Compound; Symmetry; Case; Theory; Remark; Migration barrier (along [001]) [eV]; Upper bound on the migration barrier (in all three dimensions) [eV]; Top of the highest hop in which the guest moves (above the lowest guest-vacancy pair) [eV]
Pd2Si; P-62m; Ru migration by the vacancy mechanism, on Pd's site, paired with a vacancy of Pd; optB86b-vdW on r²SCAN geometries; "not checked against measurements; activation energies built on it missed their lab check"; 1.45; 1.77; 1.45